First-principles data

α-cristobalite SiO2(101) with 4.9 single silanols per nm², reaction O-H* + SiMe3(NHSiMe3) + MeNH2 → O-SiMe3* + SiMe3(NH2) + MeNH2 (first ligand exchange), 1.63 nm² cell | r²SCAN+rVV10 | computed thin-slab band gap including surface states before the reaction 6.71 eV | computed final-state band gap E_g of the thin slab (with surface states, without any gas-phase product) 6.21 eV
Ge(110):H (1 H per top Ge), etch step (*Ge)(*GeH)2Ge• + XeF2(g) → (*Ge)(*GeH)2GeF + XeF(g) (the dangling bond taking F from XeF2), periodic slab with a lateral area of 1.36 nm² | HSE06-D3(BJ)//r²SCAN+rVV10 (remark: its k-points omit Γ, so the gap may be too wide) | computed band gap of the thin slab before the reaction step, including surface states 1.14 eV | vacuum-referenced highest occupied eigenvalue of the slab prior to the step -5.04 eV | vacuum-referenced lowest unoccupied eigenvalue of the slab prior to the step -3.90 eV
Si(100)-(2×1):H (one H per dimer atom), reaction Si-H* + Al(NMe2)3 → Si-Al(NMe2)2* + HNMe2 (ligand exchange on a hydrogen-ended surface), periodic cell with a 1.18 nm² cross section | HSE06-D3(BJ)//r²SCAN+rVV10 (remark: its k-points omit Γ, so the gap may be too wide) | computed thin-slab band gap including surface states before the reaction 2.12 eV | position of the slab's highest filled level on the vacuum scale prior to the reaction step -5.50 eV | lowest unoccupied eigenvalue of the slab prior to the step (E_vac = 0) -3.38 eV | computed thin-slab E_g at the TS including surface states 2.09 eV | computed final-state band gap E_g of the thin slab (with surface states, without any gas-phase product) 2.13 eV | highest occupied level of the slab relative to the vacuum level after the reaction and removal of any gaseous product -5.18 eV
Si₃N₄ (amorphous, surface NH₂: 4.3 nm⁻², surface NH: 4.3 nm⁻²), etch step (*N)SiF3 + HCl(g) → *NH + SiClF3(g) (HCl breaking the last Si-N back bond; once the site has reacted with 2 HF; the site also has a dative bond to *NH2), reacting Si initially bonded to three F (1.61, 1.61, 1.63 Å) and two N (1.73, 2.15 Å), breaking the 1.73 Å bond, cell area 1.16 nm² | HSE06-D3(BJ)//r²SCAN+rVV10 (remark: its edge-sharing tetrahedra may be unusually reactive; one patch of a glass that a learned potential made; one site of one small amorphous model; the surface is metastable, as it has a lower form) | computed electronic gap of the thin product slab (surface states included, no gas-phase products present) 4.46 eV | highest occupied energy level of the slab relative to vacuum after the reaction step and removal of any gaseous product -5.29 eV | E_LUMO − E_vac of the slab (after the step, any gaseous product desorbed) -0.83 eV
clean monoclinic HfO₂(1̄11), reaction SiH3(NiPr2) → SiH3* + NiPr2* (dissociative adsorption), periodic cell with a 1.31 nm² cross section | HSE06-D3(BJ)//r²SCAN+rVV10 | computed thin-slab band gap including surface states before the reaction 5.62 eV | position of the slab's highest filled level on the vacuum scale prior to the reaction step -7.55 eV | lowest unoccupied eigenvalue of the slab prior to the step (E_vac = 0) -1.94 eV | computed thin-slab E_g at the TS including surface states 3.71 eV | computed band gap E_g of the thin slab with its surface states in the product-adsorbed configuration 3.61 eV
Si0.5Ge0.5(100)-(2×1), with one Cl on each dimer atom, etch step (*Ge)(*Si)(*SiCl)GeCl + H(g) → (*Ge)(*SiCl)GeHCl + *Si• (H• breaking the Ge-Si back bond, from the Ge side), at a site with one Ge that starts bonded to Cl at 2.16, Si at 2.41, Si at 2.47 and Ge at 2.44 Å, whose 2.41 Å bond breaks, 1.22 nm² cell | HSE06-D3(BJ)//r²SCAN+rVV10 (remark: its k-points omit Γ, so the gap may be too wide; one random arrangement of the alloy) | computed band gap of the thin slab before the reaction step, including surface states 1.89 eV | vacuum-referenced highest occupied eigenvalue of the slab prior to the step -6.59 eV | vacuum-referenced lowest unoccupied eigenvalue of the slab prior to the step -4.70 eV
chlorinated α-Al₂O₃(0001) with surface densities of 5.1 nm⁻² terminal Cl and 5.1 nm⁻² bridging OH, reaction O-H* + HfCl4 → O-HfCl3* + HCl (first ligand exchange), periodic cell with a 1.37 nm² cross section | HSE06-D3(BJ)//r²SCAN+rVV10 | computed thin-slab band gap including surface states before the reaction 6.88 eV | position of the slab's highest filled level on the vacuum scale prior to the reaction step -9.46 eV | lowest unoccupied eigenvalue of the slab prior to the step (E_vac = 0) -2.58 eV | computed final-state band gap E_g of the thin slab (with surface states, without any gas-phase product) 4.97 eV | highest occupied level of the slab relative to the vacuum level after the reaction and removal of any gaseous product -8.57 eV | E_LUMO of the reacted slab vs. vacuum (any gas-phase product removed) -3.59 eV
AlN(10-10), with one OH on each top Al and one H on each top N, etch step *Al + *NH + HCl(g) + H2O(g) → *Al-Cl + *NH-H + H2O(g) (HCl splitting its H-Cl bond over Al and NH, with H2O as the proton's relay), 0.93 nm² cell | HSE06-D3(BJ)//r²SCAN+rVV10 (remark: the surface is metastable, as it has a lower form) | computed band gap of the thin slab before the reaction step, including surface states 5.85 eV | vacuum-referenced highest occupied eigenvalue of the slab prior to the step -7.55 eV | vacuum-referenced lowest unoccupied eigenvalue of the slab prior to the step -1.69 eV | computed electronic gap of the thin product slab (surface states included, no gas-phase products present) 5.76 eV | highest occupied energy level of the slab relative to vacuum after the reaction step and removal of any gaseous product -7.84 eV | E_LUMO − E_vac of the slab (after the step, any gaseous product desorbed) -2.08 eV
amorphous Si₂N₂O with surface concentrations [NH₂] = 1.7 nm⁻², [OH] = 3.4 nm⁻² and [NH] = 3.4 nm⁻², etch step (*O)Si(OH)3 + H2O(g) → *OH + Si(OH)4(g) (H2O breaking the last Si-O back bond, with a neighbouring group of the surface as the proton's relay; once the site has reacted with 2 H2O), reaction site: Si, initial bonds to O: 1.62, 1.63, 1.63 and 1.68 Å, bond broken: 1.68 Å, cell area: 1.18 nm² | HSE06-D3(BJ)//r²SCAN+rVV10 (remark: one patch of a glass that a learned potential made; one site of one small amorphous model; the surface is metastable, as it has a lower form) | computed band gap of the thin slab before the reaction step, including surface states 5.09 eV | vacuum-referenced highest occupied eigenvalue of the slab prior to the step -6.14 eV | vacuum-referenced lowest unoccupied eigenvalue of the slab prior to the step -1.05 eV
otherwise uncovered GaP(110), reaction Ga(C2H5)2* → GaC2H5* + H* + C2H4(g) (β-hydride elimination; the group's β H atom goes to a surface Ga atom that is three or more bonds from its site) at two bonded surface atoms (Ga-H and P-Ga(C2H5)2), periodic cell with a 1.25 nm² cross section | r²SCAN+rVV10 (remark: its k-points omit Γ, so the gap may be too wide) | computed thin-slab band gap including surface states before the reaction 1.92 eV | computed thin-slab E_g at the TS including surface states 1.94 eV | computed final-state band gap E_g of the thin slab (with surface states, without any gas-phase product) 1.93 eV
clean Si(001)-2×1, strained by −1.5% in its plane, neutral As atom on Si's site, 2.29 nm² cell | HSE06-D3(BJ)//r²SCAN+rVV10 (remark: a carrier lies partly on the slab's underside; its electronic state is in doubt; its k-points omit Γ, so the gap may be too wide) | computed gap of the thin slab with its surface states (with As in the fourth atomic layer (between the dimer rows)) 0.18 eV | highest occupied level of the slab (with As in the fourth atomic layer (between the dimer rows), relative to vacuum) -4.69 eV | lowest unoccupied level of the slab (with As in the fourth atomic layer (between the dimer rows), relative to vacuum) -4.51 eV | computed gap of the thin slab with its surface states (with As in the fourth atomic layer (under a dimer row)) 0.27 eV | highest occupied level of the slab (with As in the fourth atomic layer (under a dimer row), relative to vacuum) -4.75 eV | lowest unoccupied level of the slab (with As in the fourth atomic layer (under a dimer row), relative to vacuum) -4.48 eV
Si(001)-2×1 with H termination, neutral Ga atom on Si's site, periodic cell with a 2.36 nm² cross section | HSE06-D3(BJ)//r²SCAN+rVV10 (remark: its electronic state is in doubt; its k-points omit Γ, so the gap may be too wide) | computed electronic gap of the slab model including surface states, with Ga in the sixth atomic layer 0.16 eV | highest occupied level of the slab (with Ga in the sixth atomic layer, relative to vacuum) -5.22 eV | lowest unoccupied level of the slab (with Ga in the sixth atomic layer, relative to vacuum) -5.06 eV